First-principles data

r2SCAN gives the 237Np Mössbauer spectrum of Na2NpCl5 (Cmcm) an isomer shift against NpAl2 (Np) of 30 mm/s. r2SCAN gives neptunium-237 Mössbauer spectra of FeInNpO6 (P42nm) an isomer shift against NpAl2 (Np) of -60 mm/s.